Ti$_{Hf}$–H$_{i}$ in monoclinic HfO$_2$ [#14] (charge 0, spin 1/2, about C1 symmetry, nucleus: O with 1 H at 1.80 Å, 2 Hf at 2.05 to 2.11 Å and 1 Ti at 2.09 Å, 2.09 Å from the atom with the most spin) was studied in r2SCAN on HSE06 geometries, where its nuclear quadrupole coupling constant of ¹⁷O equals -0.97 MHz and its atomic spin population (Voronoi partitioning) equals 0.012 electrons.